* graphite (C) (P63/mmc), substitutional N dopant (N_C) (site 1 of 2), 1 in every 36 substituted: PET-OMat-S (machine-learned potential) (remark: doubtful: it includes the strain energy of another functional's geometry) substitution energy 0.25 eV